Computed values

1. tetragonal CsAuI$_{3}$ perovskite in I4/mmm, negative charge carriers (e⁻): HSE06 + spin-orbit coupling 900 K Seebeck coefficient when doped to 1e+18 carriers per cubic centimeter -179 μV K⁻¹, 900 K Seebeck coefficient when doped to 1e+19 carriers per cubic centimeter -390 μV K⁻¹, 900 K Seebeck coefficient when doped to 1e+20 carriers per cubic centimeter -218 μV K⁻¹, 900 K Seebeck coefficient when doped to 1e+21 carriers per cubic centimeter -59 μV K⁻¹
2. Ga2 Mg1 S2 Se2 in R$\bar{3}$m, negative charge carriers (e⁻): r2SCAN + spin-orbit coupling 900 K Seebeck coefficient when doped to 1e+18 carriers per cubic centimeter -449 μV K⁻¹, 900 K Seebeck coefficient when doped to 1e+19 carriers per cubic centimeter -261 μV K⁻¹, 900 K Seebeck coefficient when doped to 1e+20 carriers per cubic centimeter -144 μV K⁻¹
3. Ba1 F1 N1 Sr1 in R3m, negative charge carriers (e⁻): HSE06 + spin-orbit coupling 900 K Seebeck coefficient when doped to 1e+18 carriers per cubic centimeter -648 μV K⁻¹, 900 K Seebeck coefficient when doped to 1e+19 carriers per cubic centimeter -452 μV K⁻¹, 900 K Seebeck coefficient when doped to 1e+20 carriers per cubic centimeter -276 μV K⁻¹, 900 K Seebeck coefficient when doped to 1e+21 carriers per cubic centimeter -136 μV K⁻¹
4. lanthanum chromium oxide (La$_{6}$CrO$_{12}$) in R$\bar{3}$, negative charge carriers (e⁻): r2SCAN + spin-orbit coupling (remark: The undoped crystal's own electrons and holes change the coefficient by 10 μV/K or more up to 10¹⁸ per cm³ at 600 K and up to 10²⁰ at 900 K, and the second set's often at heavier doping and lower temperature too. Those values, of which some even have their sign reversed, hang on the gap, and on giving electrons and holes the same relaxation time. r2SCAN usually makes a gap too narrow. HSE06 gives these bands a gap of 2.03 eV; The electrons are so heavy that they may hop rather than move in bands, which the calculation assumes) 900 K Seebeck coefficient when doped to 1e+18 carriers per cubic centimeter 467 μV K⁻¹, 900 K Seebeck coefficient when doped to 1e+19 carriers per cubic centimeter -73 μV K⁻¹, 900 K Seebeck coefficient when doped to 1e+20 carriers per cubic centimeter -423 μV K⁻¹, 900 K Seebeck coefficient when doped to 1e+21 carriers per cubic centimeter -233 μV K⁻¹